Calculated properties

* AlZn₃ScO₆ (R3m), 4.5 GPa: DFT (PBEsol) directional harmonic mean hole mass ⟨1/mh*⟩⁻¹ 1.105 m_0